We ran PBEsol+DMFT on RuHfPb2O6 (space group I4/m, tetragonal) and found that its largest paramagnetic-state d-shell local moment at long times is 1.667 μB and its largest instantaneous d-shell magnetic moment is 2.026 μB.

We ran PBEsol+DMFT on a (001) film of Ni4ZnO5 (about 7 Å thick ({110} on the underlying cubic axes), with Mn for the outermost Ni) and found that its largest paramagnetic-state d-shell local moment at long times is 4.805 μB and its largest instantaneous d-shell magnetic moment is 4.825 μB.

When Nb substituting for Te in Ba2CuTeO6 (space group I4/mmm) (1 in 4) is calculated with PBEsol+DMFT, the largest paramagnetic-state d-shell local moment at long times is 0.838 μB and the largest instantaneous d-shell magnetic moment is 1.012 μB.

We ran PBEsol+DMFT on a neutral native Se interstitial (Se(i)) in SnZnMnSe4 (space group Imma, orthorhombic) (supercell of 28 atoms) and found that its largest paramagnetic-state d-shell local moment at long times is 4.441 μB and its largest instantaneous d-shell magnetic moment is 4.490 μB.

We ran PBEsol+DMFT on the (001) surface plane of Co2Fe3 (space group I4/mmm, tetragonal) (film thickness 7.0 Å) and found that its largest paramagnetic-state d-shell local moment at long times is 2.735 μB and its largest instantaneous d-shell magnetic moment is 2.878 μB.

When Pb on the Ru site (Pb(Ru)) in Ru2Lu2O7 (space group Fd-3m, cubic) (1 out of 8) is calculated with PBEsol+DMFT, the largest paramagnetic-state d-shell local moment at long times is 1.747 μB and the largest instantaneous d-shell magnetic moment is 2.109 μB.

When Pt3FeY2Ge4 (space group P-4m2, tetragonal) is calculated with PBEsol+DMFT, the largest paramagnetic-state d-shell local moment at long times is 0.750 μB and the largest instantaneous d-shell magnetic moment is 1.918 μB.

We ran PBEsol+DMFT on a film, in (10-10) orientation, of PdCrP (thickness ≈ 11 Å) and found that its largest paramagnetic-state d-shell local moment at long times is 3.995 μB and its largest instantaneous d-shell magnetic moment is 4.135 μB.

When Mn on the Ru site (Mn(Ru)) in B20 RuGe (1 out of 16) is calculated with PBEsol+DMFT, the largest paramagnetic-state d-shell local moment at long times is 4.056 μB and the largest instantaneous d-shell magnetic moment is 4.194 μB.

When Mn on the Cd site (Mn(Cd)) (site 3 of 3) in Cd3Mg2S4Se (space group R3m, rhombohedral) (16.7% Mn substitution) is calculated with PBEsol+DMFT, the largest paramagnetic-state d-shell local moment at long times is 4.812 μB and the largest instantaneous d-shell magnetic moment is 4.831 μB.

When the (11-20) surface plane of RuLiO3 (space group R3c, rhombohedral) (film thickness 7.5 Å) is calculated with PBEsol+DMFT, the largest paramagnetic-state d-shell local moment at long times is 0.685 μB, the largest instantaneous d-shell magnetic moment is 1.796 μB and the quasiparticle mass enhancement 1/Z is 1.535.

When NiCo3Fe4 (space group Pmmm, orthorhombic) is calculated with PBEsol+DMFT, the largest paramagnetic-state d-shell local moment at long times is 2.315 μB and the largest instantaneous d-shell magnetic moment is 2.619 μB.

When Bi on the Fe site (Bi(Fe)) in Ir3Fe (space group Pm-3m, cubic) (1 out of 8) is calculated with PBEsol+DMFT, the largest paramagnetic-state d-shell local moment at long times is 1.446 μB and the largest instantaneous d-shell magnetic moment is 2.244 μB.

When a neutral Ga vacancy (8-fold site) in MnCo4Ga3 (space group Pmmm) (32-atom cell) is calculated with PBEsol+DMFT, the largest paramagnetic-state d-shell local moment at long times is 3.414 μB and the largest instantaneous d-shell magnetic moment is 3.601 μB.

We ran PBEsol+DMFT on CoZrSi (space group Cmcm, orthorhombic) and found that its largest paramagnetic-state d-shell local moment at long times is 0.081 μB, its largest instantaneous d-shell magnetic moment is 1.408 μB and its quasiparticle mass enhancement 1/Z is 1.194.

We ran PBEsol+DMFT on the (110) surface plane of Ta2TiTe4 (space group C2/m, monoclinic) (film thickness 3.5 Å) and found that its largest paramagnetic-state d-shell local moment at long times is 1.969 μB and its largest instantaneous d-shell magnetic moment is 2.279 μB.